{"compound": "α-quartz SiO2", "space_group": "P3_221", "system": "Sn substituting for Si complexed with C substituting for Si (Sn(Si)–C(Si)), charge +1, spin 1/2, about C1 symmetry, nucleus: O with 2 Si at 1.60 to 1.62 Å, 2.56 Å from the atom with the most spin", "method": "hybrid DFT (HSE06)", "integrated p spin density inside the atomic PAW sphere [electrons]": 0.048}